| Compound | Functional | Nearest surface Ru distance from adsorbate C [Å] | Maximum C–C bond distance in the adsorbate [Å] |
|---|---|---|---|
| adsorbed cyclo-C(CHCH3)CHCHCHCH on the (10-11) surface of ruthenium | rev-vdW-DF2 | 2.14 | 1.51 |